Computed values

Crystal & Symmetry & System & Method & VBM depth below vacuum [eV] \\
\hline
In₃P₂As(010) surface & Cc & d_slab = 12.6 Å & DFT (PBEsol) & 5.05 \\